## HfSiO4 (I41/amd, No. 141), N_O–Ti_Hf pair, charge state +1
r2SCAN meta-GGA results
remark: such values missed their lab check
initial-state O 1s binding-energy shift from the perfect crystal (one atom 3.9 Å from the defect's centre): 0.19 eV
initial-state O 1s binding-energy shift from the perfect crystal (one atom 4.1 Å from the defect's centre): 0.66 eV
initial-state O 1s binding-energy shift from the perfect crystal (one atom 5.4 Å from the defect's centre): 0.42 eV

## C-type Sc2O3, F_O–Mg_Sc pair, q = 0, Sc site (6 × O, 2.12 Å)
r2SCAN meta-GGA results
remark: such values missed their lab check
initial-state O 1s binding-energy shift from the perfect crystal (one atom 3.5 Å from the defect's centre, the higher in value of 2 sorts there): 0.10 eV
initial-state O 1s binding-energy shift from the perfect crystal (one atom 4.9 Å from the defect's centre): 0.16 eV

## ZrHfO4 (Pc, No. 7), N_O–Y_Zr pair, polar orthorhombic phase, alternating Hf/Zr (001) layers, charge state 0, O site coordinated by 2 Hf (2.04–2.13 Å) and 1 Zr (2.17 Å)
r2SCAN meta-GGA results
remark: such values missed their lab check
initial-state O 1s binding-energy shift from the perfect crystal (one atom 2.3 Å from the defect's centre, the lower in value of 2 sorts there): -0.37 eV
initial-state O 1s binding-energy shift from the perfect crystal (one atom 2.3 Å from the defect's centre, the higher in value of 2 sorts there): -0.09 eV
initial-state O 1s binding-energy shift from the perfect crystal (one atom 2.4 Å from the defect's centre): 1.86 eV
initial-state O 1s binding-energy shift from the perfect crystal (one atom 2.5 Å from the defect's centre): -0.44 eV
initial-state O 1s binding-energy shift from the perfect crystal (one atom 2.6 Å from the defect's centre): -0.29 eV
initial-state O 1s binding-energy shift from the perfect crystal (one atom 2.7 Å from the defect's centre): 0.22 eV

## monoclinic ZrO2, Hf_Zr–Ti_Zr pair, charge state 0
r2SCAN meta-GGA results
remark: such values missed their lab check
initial-state O 1s binding-energy shift from the perfect crystal (one atom 3.0 Å from the defect's centre): -0.04 eV
initial-state O 1s binding-energy shift from the perfect crystal (one atom 3.2 Å from the defect's centre): -0.15 eV
initial-state O 1s binding-energy shift from the perfect crystal (one atom 3.5 Å from the defect's centre): -0.04 eV
initial-state O 1s binding-energy shift from the perfect crystal (one atom 3.6 Å from the defect's centre): 0.21 eV
initial-state O 1s binding-energy shift from the perfect crystal (one atom 3.7 Å from the defect's centre): -0.11 eV
initial-state O 1s binding-energy shift from the perfect crystal (one atom 6.0 Å from the defect's centre): 0.09 eV

## α-Al2O3 (R-3c), Cl on O's site next to Y on Al's site, charge +1
r2SCAN meta-GGA results
remark: such values missed their lab check
initial-state O 1s binding-energy shift from the perfect crystal (one atom 2.1 Å from the defect's centre): 0.17 eV
initial-state O 1s binding-energy shift from the perfect crystal (one atom 2.2 Å from the defect's centre, the lower in value of 2 sorts there): 0.08 eV
initial-state O 1s binding-energy shift from the perfect crystal (one atom 2.2 Å from the defect's centre, the higher in value of 2 sorts there): 0.16 eV
initial-state O 1s binding-energy shift from the perfect crystal (one atom 2.3 Å from the defect's centre): 0.08 eV
initial-state O 1s binding-energy shift from the perfect crystal (one atom 2.7 Å from the defect's centre): 0.47 eV
initial-state O 1s binding-energy shift from the perfect crystal (one atom 3.1 Å from the defect's centre): 0.06 eV

## m-HfO2, Sn_Hf–Zr_Hf pair, charge state -2
r2SCAN meta-GGA results
remark: such values missed their lab check
initial-state O 1s binding-energy shift from the perfect crystal (one atom 3.0 Å from the defect's centre): -0.43 eV
initial-state O 1s binding-energy shift from the perfect crystal (one atom 3.2 Å from the defect's centre): -0.85 eV
initial-state O 1s binding-energy shift from the perfect crystal (one atom 3.5 Å from the defect's centre): -0.81 eV
initial-state O 1s binding-energy shift from the perfect crystal (one atom 3.8 Å from the defect's centre): -0.31 eV
initial-state O 1s binding-energy shift from the perfect crystal (one atom 4.0 Å from the defect's centre): -0.76 eV
initial-state O 1s binding-energy shift from the perfect crystal (one atom 4.1 Å from the defect's centre): -0.30 eV

## ZrSiO4 (I41/amd, No. 141), La_Zr–H_i pair, charge state 0
r2SCAN meta-GGA results
remark: such values missed their lab check
initial-state O 1s binding-energy shift from the perfect crystal (one atom 1.3 Å from the defect's centre): 1.77 eV
initial-state O 1s binding-energy shift from the perfect crystal (one atom 1.9 Å from the defect's centre): -0.41 eV
initial-state O 1s binding-energy shift from the perfect crystal (one atom 2.3 Å from the defect's centre, the lower in value of 2 sorts there): -0.35 eV
initial-state O 1s binding-energy shift from the perfect crystal (one atom 2.3 Å from the defect's centre, the higher in value of 2 sorts there): -0.05 eV
initial-state O 1s binding-energy shift from the perfect crystal (one atom 3.0 Å from the defect's centre, the lower in value of 2 sorts there): 0.13 eV
initial-state O 1s binding-energy shift from the perfect crystal (one atom 3.0 Å from the defect's centre, the higher in value of 2 sorts there): 0.34 eV

## rhombohedral AlLaO3 (R-3c, No. 167), N_O–N_O pair, charge state 0
r2SCAN meta-GGA results
remark: such values missed their lab check
initial-state O 1s binding-energy shift from the perfect crystal (one atom 3.7 Å from the defect's centre): 0.19 eV
initial-state O 1s binding-energy shift from the perfect crystal (one atom 3.9 Å from the defect's centre): 0.22 eV

## hexagonal La2O3 (P-3m1, No. 164), Al_La–Sr_La pair, charge state -1
r2SCAN meta-GGA results
remark: such values missed their lab check
initial-state O 1s binding-energy shift from the perfect crystal (one atom 4.3 Å from the defect's centre, the higher in value of 2 sorts there): -0.20 eV
initial-state O 1s binding-energy shift from the perfect crystal (one atom 4.8 Å from the defect's centre): -0.05 eV
initial-state O 1s binding-energy shift from the perfect crystal (one atom 5.3 Å from the defect's centre): -0.38 eV

## tetragonal SnO, F_O–Na_Sn pair, charge state 0
r2SCAN meta-GGA results
remark: such values missed their lab check
initial-state O 1s binding-energy shift from the perfect crystal (mean over 2 atoms 2.3 Å from the defect's centre): -0.41 eV
initial-state O 1s binding-energy shift from the perfect crystal (one atom 3.0 Å from the defect's centre): -0.49 eV
initial-state O 1s binding-energy shift from the perfect crystal (mean over 2 atoms 3.4 Å from the defect's centre): 0.02 eV
initial-state O 1s binding-energy shift from the perfect crystal (one atom 5.1 Å from the defect's centre): -0.16 eV

## monoclinic Ga2O3, Ca_Ga–Li_Ga pair, -1 charge state, on two gallium sites, the first with 4 oxygen neighbors at 1.84–1.87 Å, the second with 6 at 1.94–2.07 Å
r2SCAN meta-GGA results
remark: such values missed their lab check
initial-state O 1s binding-energy shift from the perfect crystal (one atom 3.4 Å from the defect's centre, the lower in value of 2 sorts there): -0.77 eV
initial-state O 1s binding-energy shift from the perfect crystal (one atom 3.4 Å from the defect's centre, the higher in value of 2 sorts there): -0.58 eV
initial-state O 1s binding-energy shift from the perfect crystal (one atom 4.0 Å from the defect's centre): -0.78 eV
initial-state O 1s binding-energy shift from the perfect crystal (one atom 4.1 Å from the defect's centre, the lower in value of 2 sorts there): -0.25 eV
initial-state O 1s binding-energy shift from the perfect crystal (one atom 4.1 Å from the defect's centre, the higher in value of 2 sorts there): -0.10 eV
initial-state O 1s binding-energy shift from the perfect crystal (one atom 4.6 Å from the defect's centre): -0.13 eV

## bixbyite In2O3 (Ia-3, No. 206), Ga_In–Ti_In pair, In site (6 × O, 2.13–2.23 Å), q = +1
r2SCAN meta-GGA results
remark: such values missed their lab check
initial-state O 1s binding-energy shift from the perfect crystal (one atom 1.1 Å from the defect's centre): 0.28 eV
initial-state O 1s binding-energy shift from the perfect crystal (one atom 2.5 Å from the defect's centre): 0.45 eV
initial-state O 1s binding-energy shift from the perfect crystal (one atom 2.6 Å from the defect's centre, the lower in value of 2 sorts there): 0.36 eV
initial-state O 1s binding-energy shift from the perfect crystal (one atom 2.6 Å from the defect's centre, the higher in value of 2 sorts there): 0.49 eV
initial-state O 1s binding-energy shift from the perfect crystal (one atom 2.7 Å from the defect's centre, the lower in value of 2 sorts there): 0.30 eV
initial-state O 1s binding-energy shift from the perfect crystal (one atom 2.7 Å from the defect's centre, the higher in value of 2 sorts there): 0.44 eV

## rutile (TiO2), Al_Ti–H_i pair, charge state 0
r2SCAN meta-GGA results
remark: such values missed their lab check
initial-state O 1s binding-energy shift from the perfect crystal (one atom 1.0 Å from the defect's centre): 0.67 eV
initial-state O 1s binding-energy shift from the perfect crystal (one atom 1.7 Å from the defect's centre): -0.20 eV
initial-state O 1s binding-energy shift from the perfect crystal (one atom 2.1 Å from the defect's centre): -0.22 eV
initial-state O 1s binding-energy shift from the perfect crystal (one atom 2.3 Å from the defect's centre): -0.23 eV
initial-state O 1s binding-energy shift from the perfect crystal (one atom 2.7 Å from the defect's centre, the lower in value of 2 sorts there): -0.16 eV
initial-state O 1s binding-energy shift from the perfect crystal (one atom 2.7 Å from the defect's centre, the higher in value of 2 sorts there): -0.07 eV

## cubic Y2O3 (Ia-3), Al on Y's site next to F on O's site, charge -1, on the Y site with 6 O at 2.25 to 2.33 Å
r2SCAN meta-GGA results
remark: such values missed their lab check
initial-state O 1s binding-energy shift from the perfect crystal (one atom 2.0 Å from the defect's centre): -0.07 eV
initial-state O 1s binding-energy shift from the perfect crystal (one atom 2.2 Å from the defect's centre): -0.07 eV
initial-state O 1s binding-energy shift from the perfect crystal (one atom 2.5 Å from the defect's centre): -0.13 eV
initial-state O 1s binding-energy shift from the perfect crystal (one atom 2.6 Å from the defect's centre): -0.71 eV
initial-state O 1s binding-energy shift from the perfect crystal (one atom 2.7 Å from the defect's centre): -0.75 eV
initial-state O 1s binding-energy shift from the perfect crystal (one atom 3.8 Å from the defect's centre, the lower in value of 2 sorts there): -0.15 eV